DFT results

## hexagonal ZnCo3 (space group P-6m2, hexagonal)
r2SCAN+rVV10 results
remark: doubtful: it includes the strain energy of another functional's geometry
formation enthalpy: 0.0 eV per atom

## tetragonal Ni6Fe5Mn (space group P4/mmm, tetragonal)
SOGGA results
electronic density of states near the Fermi level (within about 0.4 eV): 0.941 states/eV per atom
degree of spin polarisation around E_F: -6.17 %
max. atomic spin moment m_s: 2.557 μB

## trigonal Pt3TaS4Se4 (space group P3m1, trigonal), neutral Se vacancy (site 4 of 4), 36-atom supercell
HSEsol results
electronic density of states near the Fermi level (within about 0.4 eV): 0.258 states/eV per atom

## tetragonal NiPtFe2N (space group P4/mmm, tetragonal), Co on the Fe site, 1 out of 12
DFT (PBEsol) results
energy of substitution: 0.3 eV

## Ti5Pd (space group P4/mmm), (110) surface, 6.1 Å film
r2SCAN meta-GGA results
surface formation energy: 1.8 J/m^2

## In2GaAl2N5 (space group I-4m2), neutral N vacancy (next to 2 Al and 2 Ga), 50-atom cell, from the pure elements
MACE-MPA-0 (machine-learned potential) results
defect formation energy: 3.9 eV

## hexagonal Ni2Si (dinickel silicide) (space group P-62m, hexagonal)
DFT-LDA results
formation enthalpy: -0.7 eV per atom
experiment: Ni2Si (orthorhombic, Pnma): formation enthalpy = -34.1 kcal/mol (298 K)

## Sr6Pt2Au (space group P-31m), (11-20) surface, 7.4 Å film
HSE06 hybrid DFT results
E_vac − E_F: 2.5 eV

## MgCdSSe (space group Pm), neutral Cd vacancy (next to 1 S and 3 Se), 32-atom cell, from the pure elements
r2SCAN+rVV10 results
remark: doubtful: it includes the strain energy of another functional's geometry
defect formation energy: 4.0 eV

## MgPd2In (space group P4/mmm)
RPA@r2SCAN results
remark: doubtful: the cell and its end members may not have kept one structure
enthalpy of mixing ΔH_mix from the Pm-3m end members Pd3In and Mg3In: -349.1 meV atom⁻¹

## tetragonal Cu2Y2Mg (space group P4/mbm, tetragonal)
DFT-LDA results
remark: doubtful: it includes the strain energy of another functional's geometry
formation enthalpy: -0.2 eV per atom

## tetragonal SnIn2ZnAs4 (space group I-42m, tetragonal), P on the As site, 1 out of 16
r2SCAN meta-GGA results
unit cell dimension a: 5.977 Å
cell length c: 11.96 Å
⟨d⟩ from the doped site to its 4 NNs: 2.526 Å
volumetric strain based on volume per atom: -0.663 %

## (0 0 1) B20 nickel monosilicide surface, t_film = 11.2 Å
BLYP results
E_vac − E_F: 4.2 eV
experiment: NiSi (Pnma): work function = 4.84 eV

## (0 0 1) tetragonal Cu2Au surface (space group I4_1/amd, tetragonal), t_film = 5.7 Å
optB86b-vdW results
remark: doubtful
E_vac − E_F: 5.0 eV

## monoclinic TiHf5Si6 (space group C2, monoclinic)
LAK results
electronic density of states near the Fermi level (within about 0.4 eV): 0.312 states/eV per atom

## cubic CuMgP (space group F-43m, cubic), neutral Cu on the Mg site, 24 atoms per supercell, pure elements as reference
HSE06 hybrid DFT results
remark: doubtful: it includes the strain energy of another functional's geometry
defect formation energy: 1.4 eV

## tetragonal Hf4Ba5S13 (space group I4/mmm, tetragonal), Rb on the Ba site (site 2 of 3), 1 out of 10
PET-OMat-S (machine-learned potential) results
energy of substitution: 2.5 eV

## Cd2Zn8Se7STe2 (space group C2)
Stillinger-Weber (force field) results
V/N: 25 Å^3/atom

## (0001) hexagonal Au2Sb surface (space group P6_3/mmc, hexagonal), t_film = 4.3 Å
DFT (PBEsol) results
surface formation energy: 1.3 J/m^2

## Hf2NbC3 (space group P-3m1), (10-10) surface, 5.6 Å film
vdW-DF3-opt2 results
E_vac − E_F: 3.9 eV

## Ti5InGa2 (space group I4/mcm), neutral In-on-Ti antisite (11-fold site), 32-atom cell
r2SCAN meta-GGA results
average nearest-neighbor outward relaxation at the defect site: 0.066 Å
largest host-atom relaxation distance: 0.343 Å

## (1 0 0) tetragonal ordered W0.5Mo0.5 surface (space group P4/nmm, tetragonal), t_film = 4.4 Å
HSE12s results
calculated band gap E_g: 0.0 eV

## NbPtNi4 (space group F-43m)
DFT (PBEsol) results
formation enthalpy: -0.4 eV per atom

## n = 2 Ruddlesden–Popper Ti2Sr3O7, Br on the O site (site 2 of 3), 1 out of 14
PBEsol+U results
remark: doubtful
M_tot per cell: 0.122 μB
max. atomic spin moment m_s: 0.109 μB